Formula; Space group; System; Functional; Remark; Result
Sn2As2Se5; P-3m1; P-3m1 order with 0% unlike pairs; PBEsol; -; N(E) within ~0.4 eV of E_F 0.409 states/eV per atom
GeHfNi; Pnma; -; r²SCAN; doubtful: the average over energy may be far from the value at the Fermi level itself, and can even change the other way; N(E) within ~0.4 eV of E_F 0.350 states/eV per atom
Li3MgPd18Re2; I4mm; -; N12; -; N(E) within ~0.4 eV of E_F 0.974 states/eV per atom
Fe2Ni9Pt; Cmmm; under uniaxial strain of +3% in the [001] direction, other dimensions fixed; PBEsol; -; "N(E) within ~0.4 eV of E_F 1.123 states/eV per atom; degree of spin polarisation around E_F -52.61 %; largest local magnetic moment (spin contribution) 2.861 Bohr magnetons; uniaxial normal stress (compression negative) 8.438 GPa"
CrTaN2; Cm; -; vdW-DF-cx; -; "N(E) within ~0.4 eV of E_F 0.286 states/eV per atom; largest local magnetic moment (spin contribution) 2.156 Bohr magnetons"
Co2CuFeGe8La4; Cm; biaxial ε_∥ = -1.5%, (001) plane; LDA; -; N(E) within ~0.4 eV of E_F 0.574 states/eV per atom
C14H10N4Se4; P-1; -; HSE06+D3(BJ); -; N(E) within ~0.4 eV of E_F 0.109 states/eV per atom
SrCa2Cr3Ni3P6; F222; at 6 GPa; r²SCAN; -; N(E) within ~0.4 eV of E_F 0.542 states/eV per atom
Mo2Se8Sn; P-3m1; -; rVV10; -; "N(E) within ~0.4 eV of E_F 0.536 states/eV per atom; G_Hill 5.03 GPa; E_VRH 14.30 GPa; C11 46.88 GPa; C12 34.12 GPa; C13 24.51 GPa"
Ba3FeNb2O9; P-3m1; -; PBEsol; -; "N(E) within ~0.4 eV of E_F 0.179 states/eV per atom; degree of spin polarisation around E_F -98.94 %; largest local magnetic moment (spin contribution) 3.588 Bohr magnetons"
SSc4Se2Si; Fmmm; -; r²SCAN+rVV10; -; N(E) within ~0.4 eV of E_F 0.379 states/eV per atom
IrRuNiSi3; Pm; -; r²SCAN; -; N(E) within ~0.4 eV of E_F 0.375 states/eV per atom
Al6Co; R-3m; spin-unpolarized; MS-PBEl; -; N(E) within ~0.4 eV of E_F 0.488 states/eV per atom
Cu3Ga8Ir; Pm-3m; -; r²SCAN+SOC; doubtful; N(E) within ~0.4 eV of E_F 0.374 states/eV per atom
Ge4Ir4Zr3; Immm; -; SOGGA; -; N(E) within ~0.4 eV of E_F 0.490 states/eV per atom
BiSeY2; Fd-3m; -; r²SCAN; -; N(E) within ~0.4 eV of E_F 0.369 states/eV per atom